With PET-OMat-S (machine-learned potential), we obtain for CuRh2Y2 [Immm, orthorhombic] a lowest zone-center optical phonon frequency (negative if imaginary) of 96.73 cm-1.
With r²SCAN, we obtain for SrRh3Ga2 [P6/mmm] a lowest zone-center optical phonon frequency (negative if imaginary) of 57.38 cm-1.
Calculations on Mg3Te2Se [Immm, orthorhombic] with vdW-DF2 yield a lowest zone-center optical phonon frequency (negative if imaginary) of -64.36 cm-1.
Calculations on Pb3GeO6 [R-3, rhombohedral] (at the lattice parameters of Pb3SnO6) with r²SCAN yield a lowest zone-center optical phonon frequency (negative if imaginary) of 64.76 cm-1.
With HSE06+D3(BJ), we obtain for IBr [P21/c] (at 3 GPa) a lowest zone-center optical phonon frequency (negative if imaginary) of 26.31 cm-1.
Calculations on ZnCdMgS3 [R3m, rhombohedral] with PBEsol yield a lowest zone-center optical phonon frequency (negative if imaginary) of 43.68 cm-1, an average electronic part of the relative permittivity of 5.420, a lattice thermal conductivity (κ_xx + κ_yy + κ_zz)/3 at room temperature of 8.379 W/m·K, a phonon thermal conductivity κ_ph in the plane normal to c at room temperature of 9.623 W/m·K, a c-axis component of the lattice thermal conductivity tensor at room temperature of 5.891 W/m·K and a lattice thermal conductivity (κ_xx + κ_yy + κ_zz)/3 at room temperature with one isotope per element of 8.681 W/m·K.
Calculations on MgSc2O [R3m] with MACE-MPA-0 (machine-learned potential) yield a lowest zone-center optical phonon frequency (negative if imaginary) of 86.30 cm-1.
With HSE06, we obtain for Mg2SeTe [R-3m, rhombohedral] (+1% strain applied along the [1-100] axis) a lowest zone-center optical phonon frequency (negative if imaginary) of 70.63 cm-1.
With PBEsol, we obtain for Ga2InAuBa [Imm2, orthorhombic] a lowest zone-center optical phonon frequency (negative if imaginary) of 56.82 cm-1, an e-ph coupling constant of 0.522 and an electron mean free path at room temperature of 7.206 nm.
With MACE-MPA-0 (machine-learned potential), we obtain for monoclinic Cu2SiS3 (shear strain of +3.6% between the [010] and [100] directions) a lowest zone-center optical phonon frequency (negative if imaginary) of 58.78 cm-1.
With r²SCAN, we obtain for CdSiPBi [I212121, orthorhombic] (-1.2% strain applied along the [010] axis) a lowest zone-center optical phonon frequency (negative if imaginary) of 35.96 cm-1.
With PET-OMAD-S (machine-learned potential), we obtain for In5Sn [Cmmm] a lowest zone-center optical phonon frequency (negative if imaginary) of 38.96 cm-1.
Calculations on LaBr2 [R3m] (+1.2% biaxial strain in the (0001) plane) with rVV10 yield a lowest zone-center optical phonon frequency (negative if imaginary) of 89.63 cm-1.
With PET-OMAD-S (machine-learned potential), we obtain for BeMgGe2P4 [I-4, tetragonal] (+2% equibiaxial strain in (110), other strain components zero) a lowest zone-center optical phonon frequency (negative if imaginary) of 114.7 cm-1.
Calculations on HfK2TeO6 [Fm-3m, cubic] (uniaxial strain ∥ [001]: +2.4%, transverse dimensions constant) with r2SCAN+D3(BJ) yield a lowest zone-center optical phonon frequency (negative if imaginary) of 132.6 cm-1, an average electronic part of the relative permittivity of 3.879, a static refractive index n(0) averaged over directions of 1.970 and an extraordinary minus ordinary refractive index of 0.008.
With rigid-ion Morse (force field), we obtain for Sr3BaO4 [Pm-3m, cubic] (under biaxial strain of +2% in the (001) plane) a lowest zone-center optical phonon frequency (negative if imaginary) of 76.91 cm-1.
With HSE06, we obtain for L12 CuPd3 a lowest zone-center optical phonon frequency (negative if imaginary) of 147.8 cm-1.
With SevenNet-l3i5 (machine-learned potential), we obtain for In3MgBa2 [Cm, monoclinic] (under biaxial strain of +1.5% in the (001) plane) a lowest zone-center optical phonon frequency (negative if imaginary) of 45.75 cm-1.
With PBEsol, we obtain for MnSiAl [P42/mmc, tetragonal] a lowest zone-center optical phonon frequency (negative if imaginary) of 126.6 cm-1.
Calculations on GaInLa [P3m1, trigonal] with PET-MAD-S 1.6 (machine-learned potential) yield a lowest zone-center optical phonon frequency (negative if imaginary) of 65.54 cm-1.
With r²SCAN, we obtain for alpha-SnS [Pnma] a lowest zone-center optical phonon frequency (negative if imaginary) of 39.14 cm-1, a lattice thermal conductivity (κ_xx + κ_yy + κ_zz)/3 at room temperature of 2.704 W/m·K and a lattice thermal conductivity (κ_xx + κ_yy + κ_zz)/3 at room temperature with one isotope per element of 2.780 W/m·K. As measured, it has a thermal conductivity of 3.03 W/(m K) (single crystal, 298 K, lattice part, before Se alloying).
Calculations on CdSnSe2 [P4/mmm] with WC yield a lowest zone-center optical phonon frequency (negative if imaginary) of 45.96 cm-1.
Calculations on B19 PdTi [Pmma, orthorhombic] (shear strain of +1.12% between the [001] and [100] directions) with HSE06 yield a lowest zone-center optical phonon frequency (negative if imaginary) of 81.83 cm-1.
With r²SCAN, we obtain for Ge5SnS5Te [P3m1] (remark: doubtful: it relaxed to a cell whose proportions differ from the given one's by over 8%) a lowest zone-center optical phonon frequency (negative if imaginary) of 14.42 cm-1.